First-principles data

With r²SCAN, we obtain for double perovskite Ba<sub>2</sub>HoNbO<sub>6</sub> an E<sub>f</sub> of -3.4 eV atom⁻¹.

With HSE06+D3, we obtain for Ag<sub>2</sub>CdSiTe<sub>4</sub> (I-4) a calculated band gap E<sub>g</sub> of 1.6 eV.

With r²SCAN, we obtain for the (10-10) surface plane of ScP (P6<sub>3</sub>/mmc) a r²SCAN adsorption energy E<sub>ads</sub> of molecularly adsorbed NH<sub>3</sub> of -1.08 eV.

Calculations on the (100) surface of MgGaAl (Pnma) with r²SCAN yield a surface energy σ of 0.8 J/m2.

With HSE, we obtain for Pb<sub>3</sub>Nb<sub>4</sub>O<sub>13</sub> (R3m) a calculated minimum vertical gap between the valence and conduction bands of 3.94 eV.

With r²SCAN, we obtain for the (110) surface plane of Mg<sub>4</sub>CdAl<sub>3</sub>Cr<sub>4</sub>S<sub>16</sub> (P2/m) a surface energy σ of 0.5 J/m2.

Calculations on K<sub>4</sub>Sn<sub>3</sub>Se<sub>8</sub> (Ccce) with r²SCAN yield a calculated band gap E<sub>g</sub> of 1.9 eV.

With RPBE, we obtain for the (103) surface plane of YAu<sub>2</sub>Si<sub>2</sub> (I4/mmm) an adsorption energy of atomic oxygen at the GGA-RPBE level of -1.29 eV.

Calculations on the (110) surface plane of kesterite Cu<sub>2</sub>ZnSiS<sub>4</sub> (I-4) with r²SCAN yield a surface energy σ of 0.7 J/m2.

With DD-r2SCANH with spin-orbit coupling, we obtain for InSiTe<sub>3</sub> (P-31m) a calculated band gap E<sub>g</sub> of 0.9 eV.

Calculations on the (111) surface plane of Ca<sub>2</sub>V<sub>3</sub>O<sub>8</sub> (C2/m) with r2SCAN+rVV10 yield a surface energy σ of 1.0 J/m2.

Calculations on Mg<sub>2</sub>RhGe<sub>2</sub> (C2/m) with r²SCAN yield a volume per atom of 18 Å³ per atom.